Computed values

formula; functional; remark; log10 of the doping limit per cm³
SnSe:Li (N_Li = 10^19.75 cm⁻³, T_growth = 500 °C, anion share = 1); HSE (33% exact exchange) defect energies in mass action; in holes, at the solubility limit; 19.32
ZnTe:Cu (N_Cu = 10^16.9 cm⁻³, T_growth = 520 °C, anion share = 1); VASP (PBEsol); in holes, at the solubility limit; 20.06
SnS:Na (N_Na = 10^19.63 cm⁻³, T_growth = 700 °C, anion share = 1); our DFT code (r2SCAN); in holes, at the solubility limit; 20.74
sample of GaAs grown at 900 °C (anion share 0.77) with 10^20.7 Be and 10^18.2 Te dopant atoms per cubic centimeter; HSE (33% exact exchange) defect energies in mass action; in holes, at the solubility limit; 19.76
GaAs:Zn (N_Zn = 10^19.7 cm⁻³, T_growth = 550 °C, anion share = 1); VASP (PBEsol with hybrid band edges); in holes, at the solubility limit; 19.30
CdTe, doped with 10^17.4 cm⁻³ As, grown at 420 °C with anion share 0.2; our DFT code (r2SCAN); in holes, at the solubility limit; 18.69
Ga-doped Si (10^18.7 cm⁻³) grown at 900 °C; VASP (PBEsol); in holes, at the solubility limit; 19.88
cubic-phase BN containing 10^18.8 Be atoms/cm³ after growth at 900 °C with anion share 0; VASP (PBEsol with hybrid band edges); in holes, at the solubility limit; 10.45
diamond (C) containing 10^17.5 B atoms/cm³, synthesized in 10^−1 bar of hydrogen at 800 °C and subsequently heat-treated at 600 °C; HSE06 (33% exact exchange in cubic BN) defect energies in mass action; "hydrogen from H2 or its compound with the anion, whichever gives it the lower chemical potential; in holes, at the solubility limit"; 15.54
gallium-doped Ge–30% Si alloy grown at 900 °C with a dopant concentration of 10^20.35 cm⁻³; VASP (PBEsol with hybrid band edges); in holes, at the solubility limit; 20.46
B-doped Si (10^17.9 cm⁻³) grown at 750 °C; our DFT code (r2SCAN); in holes, at the solubility limit; 19.24
GaSb:Zn (N_Zn = 10^19.6 cm⁻³, T_growth = 600 °C, anion share = 0.5); HSE (33% exact exchange) defect energies in mass action; in holes, at the solubility limit; 20.44
4H-SiC grown at T = 2200 °C with anion share 1 and doped with Al to 10^20.7 cm^-3; VASP (PBEsol); in holes, at the solubility limit; 20.70
WSe2:Ta (N_Ta = 10^19.3 cm⁻³, T_growth = 650 °C, anion share = 0.6); HSE06 defect energies with mass action; in holes, at the solubility limit; 20.59
AlSb, doped with 10^18.7 cm⁻³ Ge, grown at 525 °C with anion share 0.4; our DFT code (r2SCAN); in holes, at the solubility limit; 19.22
GaAs with 15% GaP, doped with 10^19.24 cm⁻³ Mg, grown at 1000 °C with anion share 0.8 and 10^−2 bar of hydrogen, annealed at 500 °C; our DFT code (r2SCAN); in holes, at the solubility limit; 19.63
SnS–50% SnSe solid solution with 10^19.6 cm⁻³ Ag doping, grown at 650 °C (anion share 1); our DFT code (r2SCAN); in holes, at the solubility limit; 20.38
Na-doped CuGaSe2 (10^16 cm⁻³) grown at 950 °C with an anion share of 1 and a Cu share of 1; VASP (PBEsol); in holes, at the solubility limit; 21.08
InP:Mg (N_Mg = 10^18.4 cm⁻³, T_growth = 450 °C, anion share = 0.7); our DFT code (r2SCAN); in holes, at the solubility limit; 17.94
BP:Be (N_Be = 10^20.4 cm⁻³, T_growth = 900 °C, anion share = 0.6); VASP (PBEsol); in holes, at the solubility limit; 18.78
GaSb, doped with 10^20.56 cm⁻³ Be, grown at 700 °C with anion share 0.9; HSE (33% exact exchange) defect energies in mass action; in holes, at the solubility limit; 20.22
thallium-doped SnS with a dopant concentration of 10^19.25 cm⁻³, grown at 250 °C and anion share 1; our DFT code (r2SCAN); in holes, at the solubility limit; 19.77
Si with 39% Ge, doped with 10^19.33 cm⁻³ Ga, grown at 650 °C; HSE (25% exact exchange in Si, 33% in Ge) defect energies with mass action; in holes, at the solubility limit; 19.62
germanium containing 10^19.92 Ga atoms/cm³ and 10^20 Sn atoms/cm³ as grown in a 10^−6 bar hydrogen ambient at 900 °C; our DFT code (r2SCAN); in holes, at the solubility limit; 20.94